Calculated properties

An O atom (bonded to 1 In and 2 Ga at 1.83 to 2.23 Å) in amorphous InGaZnO4 quenched at 3 K/ps (melt-quench model no. 2, without defects) was studied in r2SCAN meta-GGA (remark: such values missed their lab check; a learned potential made the glass), where its ¹⁷O QCC (C_Q) equals 4.30 MHz and its asymmetry parameter η of the electric field gradient tensor equals 0.70.

An O atom (bonded to 1 In and 2 Ga at 1.81 to 2.12 Å) in amorphous 2:1:1 indium-gallium-zinc oxide (melt-quench model no. 1, without defects) was studied in HSE06 on r²SCAN geometries (remark: such values missed their lab check; a learned potential made the glass), where its ¹⁷O QCC (C_Q) equals 5.46 MHz.